Simulation summary

compound  symmetry  system  method  remark  result
ZnPbS2  P4/mmm  -  MN15-L  -  density of states within about 0.4 eV of the Fermi energy 0.154 states/eV per atom
Sr3PbTe4(110)  P4/mmm  16.4 Å film  DFT (LDA)  -  electron affinity (EA) 3.29 eV
Hf5CuSb3  P63/mcm  Si substituting for Sb, 1 in 12  DFT (PBEsol)  -  energy of substitution -0.30 eV
Ba5Ca  Amm2  neutral antisite Ba on the Ca sublattice (Ba_Ca), 36-atom cell  hybrid DFT (HSE06)  -  density of states within about 0.4 eV of the Fermi energy 1.371 states/eV per atom
chromium diboride (CrB2)  P63/mmc  neutral vacancy on the B sublattice (V_B) (site 1 of 3), 48-atom cell  DFT (PBEsol)  -  density of states within about 0.4 eV of the Fermi energy 0.408 states/eV per atom
Al5Sb3Se3  Pmm2  Si substitutional on Al (Si_Al) (next to 3 Sb and 1 Se), 3.33% Si  HLE17  -  calculated maximum gap around the Fermi energy 1.365 eV; calculated E_LUMO − E_HOMO 0.000 eV
Fe5Ir  Cmmm  -  WC  -  total magnetic moment per atom 2.19 μ_B/atom
SrCoSeO6  P312  -  hybrid DFT (HSE06)  -  total magnetic moment per atom 0.11 μ_B/atom
Co6PdNi  P3m1  -  SevenNet-0 (machine-learned potential)  -  formation energy from the elements 0.05 eV atom⁻¹
Cs2CdSnCl6  Fm-3m  I substitutional on Cl (I_Cl), 1 in 18  r2SCAN+D3(BJ)  -  energy of substitution 0.98 eV
ordered Ga0.6Al0.4As0.6Sb0.4  C2  Se substitutional on As (Se_As) (next to 4 Al), 1 in 9  DFT (LDA)  doubtful: it includes the strain energy of another functional's geometry  energy of substitution 0.21 eV
BaCuSeF(100)  P4/nmm  8.3 Å film  DFT (LDA)  -  electron affinity (EA) 2.36 eV